Computed values

| Compound | Space group | Functional | Remark | B0 [GPa] | lab value |
|---|---|---|---|---|---|
| cubic perovskite BaO3Ti | - | GGA-PBE | - | 164 | bulk modulus = 200 GPa (cubic perovskite) |
| fluorite-type CoSi2 | Fm-3m | PET-OMat-S (machine-learned potential) | - | 178 | CoSi2 (Fm-3m): bulk modulus = 158 GPa (298 K, 660 Å film on Si(100), from fitted C11 and C12, Brillouin scattering) |
| rock-salt VC | Fm-3m | optB86b-vdW | - | 316 | - |
| CuPt-ordered InP0.5As0.5 | R3m | GGA-PBEsol | - | 60 | - |
| ordered Mg0.25Zn0.75Se | Pm-3m | GGA-PBEsol | - | 81 | - |
| CoFe2Pt | Pmmm | MACE-MPA-0 (machine-learned potential) | - | 191 | - |
| Hg2MgO3 | Cmc21 | MACE-MPA-0 (machine-learned potential) | - | 91 | - |
| C2ClSc3 | P-3m1 | PET-OMAD-S (machine-learned potential) | - | 100 | - |
| CoSi8W3 | Immm | PET-OMat-S (machine-learned potential) | - | 200 | - |
| Al2As3B | P3m1 | PET-MAD-S 1.6 (machine-learned potential) | - | 82 | - |
| AgCoCuNb | Pmmm | MACE-MPA-0 (machine-learned potential) | - | 149 | - |
| IrMnPb2Y2 | P-4m2 | PET-OMat-S (machine-learned potential) | - | 70 | - |
| WS3 | P6/mmm | GGA-PBEsol | - | 78 | - |
| Be3CS | P3m1 | PET-MAD-S 1.6+D3(BJ) (machine-learned potential) | doubtful: it relaxed to a cell whose proportions differ from the given one's by over 8% | 80 | - |
| C2GeMn6Zn | P4/mmm | GGA-PBEsol | - | 204 | - |
| ScAl3O6 | P-3m1 | MACE-MPA-0 (machine-learned potential) | - | 196 | - |